DFT results

[B3LYP-D4/C-PCM with no outer waters] [Ag(SO4)2]³⁻ anion in water, linear, singlet, ligand bound by 2 sulfuryl O; ligand, in any protonation state: sulfate: zero point energy EZP = 85.6 kJ/mol, number of atoms coordinated to Ag = 2